Computed values

HfO₈TaTi₂ in C2/m, #12, biaxial ε∥ = +4.5%, (001) plane
functional: DFT-PBEsol
calculated band-gap energy: 0.00 eV

AlFeNiTi in F4̄3m, #216
functional: DFT-r2SCAN
remark: doubtful
enthalpy of formation: -0.49 eV/atom

Ga₅PSb₄ in I4̄, #82, 3 GPa
functional: DFT-r2SCAN
atomic volume: 25.7 Å³ per atom

BaMgAgGa in R3m, +3.6% uniaxial strain along [0001]
functional: PET-OMAD-S (machine-learned potential)
atomic volume: 28.3 Å³ per atom

Ca₂O₄V in Pbam, #55, ferromagnetic (010) planes stacked antiferromagnetically
functional: DFT-r2SCAN
magnetization M: 0.00 μ_B/atom

GaTi₃ in I4/mmm, #139, biaxial ε∥ = +2%, (001) plane
functional: DFT-r2SCAN
DOS near EF (about ±0.2 eV): 0.866 states/eV per atom
mean carrier speed at the Fermi energy: 2.539 10⁵ m/s
ΔE vs. the undeformed cell: 7.500 meV atom⁻¹
mean in-plane normal stress in the tension-positive convention: 3.985 GPa

Ag4Pb in R-3m
functional: DFT-PBEsol
ρ: 11.00 g/cc
nearest-neighbor distance averaged over all atoms: 2.872 Å
lattice parameter a: 3.081 Å
unit-cell parameter c: 35.19 Å
average Pb-site bond length (12 nearest neighbors): 3.108 Å

AuCs₃Ge₄ in Pmmn, #59, (001) biaxial strain, ε∥ = +2.4%, ε⊥ = 0
functional: DFT-PBEsol
electron band mass: 0.86 m₀

PtSnU in P6̄2m, #189, +1.5% strain applied along the [11̄00] axis
functional: DFT-r2SCAN
magnetization M: 1.01 μ_B/atom

C₁₃H₆F₄O₄Te in P2₁2₁2₁, #19
functional: rVV10
remark: doubtful
lattice parameter a: 6.353 Å

hexacelsian (Al₂BaO₈Si₂) in P3̄, #147
functional: revPBE0
calculated band-gap energy: 7.64 eV

Al₂CoSn in Cmcm, #63
functional: r2SCAN+rVV10
DOS near EF (about ±0.2 eV): 0.388 states/eV per atom